HISS run on O vacancy–F complex near the amorphous Al2O3/bixbyite In2O3(001) interface, depth into In2O3 (bixbyite) from interface 1: 2.4 Å (remark: one site in one model; shallow levels aren't counted) finished: stable charge across the gap of bixbyite In2O3 = 1 e
transition-state theory on optB88-vdW//r2SCAN+rVV10 run on AlN(0001), with NH2 on three in four of the top Al atoms and NH3 on the rest, reaction Mo(C6H6)2 → Mo(C6H6)* + C6H6, 1.00 nm² cell, gas at 10 Pa (remark: r2SCAN+rVV10 missed its lab check on sticking probabilities; a lower path may exist; an upper limit; from a constrained structure, not a true saddle; the polar slab has an unscreened field; with estimated vibrations) finished: Arrhenius activation energy of the reaction from the adsorbed state (250 °C) = 1.82 eV, log10 of the rate constant of the reaction from the adsorbed state in s⁻¹ (250 °C) = -5.5
DD-r2SCAN run on 3C-gallium(III) phosphide, O(P)-Zn(Ga), net magnetization 1 μB (q = -1), 0 μB (q = -2) (remark: one charge is never the lowest (negative U); the pair isn't bound at some charges; such values missed their lab check) finished: vertical photoionization energy (electron release from charge -2) = 1.65 eV, vertical emission energy if radiative (hole capture at charge -2) = 0.70 eV
PBE0-D3(BJ)/SMD//B3LYP-D4 run on the aqueous cleavage of the Si-O bond of Si(OH)3-OSiH3 (a cluster model of SiO2) by HF2⁻, 4 further explicit waters, etchant at 1 mol/L, associative path (remark: this method missed its lab check) finished: Gibbs energy of the reactant complex relative to the separated reactants (25 °C) = 3.9 kJ/mol, Gibbs energy of the first transition state relative to the separated reactants (Si-F forms and H transfer, 25 °C) = 52.0 kJ/mol, Gibbs energy of the intermediate relative to the separated reactants (adduct, 25 °C) = 30.0 kJ/mol, Gibbs energy of the second transition state relative to the separated reactants (Si-O breaks and H transfer, 25 °C) = 52.3 kJ/mol, Gibbs energy of the product complex relative to the separated reactants (25 °C) = 3.7 kJ/mol
r2SCAN+rVV10 run on Cu2O(111) surface without adsorbates, reaction SiMe3(NMe2) → SiMe3* + NMe2* (dissociative adsorption), A = 1.24 nm² per surface cell (remark: the reference surface relaxed to a lower form) finished: Si-O distance at the transition state (a bond that the reaction forms) = 1.88 Å, N-Cu distance at the transition state (a bond that the reaction forms) = 1.92 Å, Si-N distance at the transition state (a bond that the reaction breaks) = 2.14 Å, lower bound on the transition state's imaginary frequency = 45 cm-1
RPBE//rev-vdW-DF2 run on the reaction Ta(CH3)3Cl2* + H* → Ta(CH3)3Cl* + HCl* on Al-terminated Al3Ta(110) (remark: an adsorbed state has a lower form, perhaps behind a barrier; only an estimate, as no saddle converged) finished: activation barrier from the separately adsorbed reactants = 1.07 eV
DFT (r2SCAN) run on amorphous-phase InGaZnO4, Zn atom (bonded to 3 O and 1 H; to 4 O without the defect; 1.73 Å from the defect) at interstitial H (charge -1; as H on metal; nearest metals Zn at 1.7 Å, Zn at 1.7 Å, Ga at 2.2 Å, In at 2.8 Å and In at 3.0 Å) (remark: such values missed their lab check; a learned potential made the glass; usually not the lowest form at this charge) finished: quadrupole coupling C_Q of ⁶⁷Zn = 16.9 MHz, field-gradient asymmetry η = 0.78
scalar-relativistic PBE0 run on tantalum–iridium neutral-atom pair in isolation, lowest potential curve found, separated-atom asymptote set to zero (remark: not checked against measurements) finished: interaction energy (1 Å apart) = 276.6 eV
PBE0-D3(BJ)//ωB97X-D3(BJ) run on gaseous SnCl3(OMe), name: trichloro(methoxo)tin (remark: not checked against measurements) finished: vertical ionization energy = 10.69 eV, adiabatic ionization energy = 9.79 eV, vertical electron affinity = 1.00 eV, adiabatic electron affinity = 2.29 eV, anion vertical detachment energy = 3.43 eV
LAK on r2SCAN geometries run on amorphous In-Ga-O with In:Ga = 3:1, nearest metal to an H on metal at interstitial H (charge -1) (remark: such values missed their lab check, which had only other elements; a learned potential made the glass; some sites aren't minima in HSE06; some sites include a lasting rearrangement of the glass; most sites probably have a lower form) finished: size of the quadrupole coupling C_Q of ¹¹⁵In (mean over 13 sites where that is In) = 231 MHz, size of the quadrupole coupling C_Q of ¹¹⁵In (lowest of 13 sites where that is In) = 87 MHz, size of the quadrupole coupling C_Q of ¹¹⁵In (highest of 13 sites where that is In) = 526 MHz, scatter (1σ) of the size of the quadrupole coupling C_Q of ¹¹⁵In (over 13 sites where that is In) = 111 MHz, size of the quadrupole coupling C_Q of ¹¹⁵In (mean over the 4 sites where it's bonded to 4 O and 1 H) = 325 MHz, size of the quadrupole coupling C_Q of ¹¹⁵In (mean over the 8 sites where it's bonded to 5 O and 1 H) = 186 MHz
r2SCAN+rVV10 run on ZrCp(NMe2)3 adsorbed on amorphous SiO2 with 4.1 Si-CH3 per nm², 0.69 intact molecules per nm² (remark: one small patch, and a learned potential made the glass) finished: shortest nonbonded distance from adsorbate Zr to surface H = 3.30 Å, largest change in Zr-C bond length on adsorption = 0.042 Å, largest change in Zr-N bond length on adsorption = -0.011 Å
r2SCAN + transition-state theory with r2SCAN vibrations run on Li_ad on Al/Li-terminated L1_2-Al3Li(111), surface reconstructed within the as-cleaved cell, lowest-energy structure found (remark: this method missed its lab check on pure metals' adatoms; this form of the face wouldn't be stable in equilibrium) finished: log10 of the defect's own diffusion coefficient in cm²/s at 300 °C (along [10-1]) = -4.5